Simulation summary

Within r²SCAN+rVV10, monoclinic Sb2Te2S (P21/m) is found to have an atomic volume of 31.8 A^3/atom.